First-principles data

According to PBEsol, fluorite CoSi2 Σ9 (221)[1-10] symmetric tilt grain boundary with Cu replacing Co (solute coverage of 0.79 nm⁻²) (remark: not checked against measurements) has a lowest segregation energy relative to the same kind of site in bulk CoSi2 (negative if bound) of -0.07 eV.